First-principles data

compound & system & functional & nitrogen-14 hyperfine interaction tensor eigenvalue closest to zero [MHz] & intermediate-magnitude principal value of the ¹⁴N hyperfine tensor [MHz] & largest-magnitude principal value of the ¹⁴N hyperfine tensor [MHz] & core spin-polarisation contribution to the ¹⁴N Fermi contact term [MHz] \\
\hline
hexagonal GaN & complex formed by Ga-site Ca and Ga-site Fe, charge 0, spin 2, about Cs symmetry, nucleus: N with 1 Fe at 1.82 Å, 2 Ga at 1.96 Å and 1 Ca at 2.28 Å, 1.82 Å from the atom with the most spin & hybrid DFT (HSE06) & 5.23 & -6.04 & 8.46 & 1.68 \\
hexagonal BN & complex formed by B-site Al and B-site Al, at the measured lattice, charge +1, spin 1/2, about C2 symmetry, nucleus: N with 1 B at 1.41 Å and 2 Al at 1.80 Å, with the most spin & hybrid DFT (HSE06) & -12.8 & -14.0 & 91.7 & -34.9 \\